Computed values

[r2SCAN meta-GGA] N_O in amorphous In-Ga-Zn-O (In:Ga:Zn = 1:4:1), charge +1, as N bonded to an O, with O bonded to Ga at 1.85 Å, and N bonded to Ga at 1.88 Å, Ga at 1.94 Å, Ga at 2.01 Å (remark: a learned potential made the glass): O–N bond distance = 1.431 angstrom, highest harmonic wavenumber of the defect with the host atoms frozen = 971 1/cm, Bader partial charge on that oxygen = -0.81 e, Bader partial charge on that nitrogen = -0.90 e
[DFT (PBEsol)] diffusion of O through the fcc Rh lattice (remark: the same calculation in r2SCAN missed its lab check): total activation energy for diffusion = 1.48 eV
[ωB97M-V//r2SCAN+rVV10] H-covered Si(100)-(2×1) at 1 ML (one H per dimer atom), reaction Si-H* + Zr(NMe2)4 → Si-Zr(NMe2)3* + HNMe2 (ligand exchange on a hydrogen-ended surface), 1.18 nm² cell (remark: not checked against measurements): binding energy before reaction (negative if bound) = -0.80 eV, net reaction energy including product desorption, from separated reactants to separated products = -0.31 eV, reaction energy ΔE, separated reactants → adsorbed products (before desorption) = -0.85 eV, desorption energy of the gaseous product = 0.54 eV
[r2SCAN meta-GGA] Sr-substituted polar orthorhombic HfO2 with Sr on 3.12% of cation sites and 1.56% of the O sites vacant to compensate it, (111) film at +2% biaxial strain, one quasi-random Hf31SrO63 cell, uniform polarization reversal through the tetragonal structure (remark: the same calculation in r2SCAN+rVV10 missed its lab check; the tetragonal structure is no minimum here, so the path may pass by others; real films switch at far lower fields): E_c,int from the path's maximum slope, forward direction = 12.2 MV/cm, E_c,int from the path's maximum slope, backward direction = 7.6 MV/cm